{"formula": "willemite-II Si3N4", "sg": "I-43d", "case": "Sb substituting for Si, 16.7% Sb", "xc": "rSCAN", "remark": "doubtful: the moment doesn't fit the electron count, so bands are partly filled on this k-mesh", "net magnetic moment of the simulation cell (spin only) [μ_B]": 0.591, "maximum atom-resolved spin moment [μ_B]": 0.108}